Computed values

Within r2SCAN, NaRuF6 [C2] is found to have a largest local magnetic moment (spin contribution) of 2.184 μB.
Within PBEsol, RbCuMnTe2 [Imm2] (remark: doubtful: it relaxed to a cell whose proportions differ from the given one's by over 8%) is found to have a largest local magnetic moment (spin contribution) of 3.800 μB.
Within HSEsol, MnPt$_{2}$Se$_{6}$ [#12] is found to have a largest local magnetic moment (spin contribution) of 3.737 μB.
CsRbFeH$_{4}$ [#119] was studied in LDA, where its largest local magnetic moment (spin contribution) equals 1.991 μB.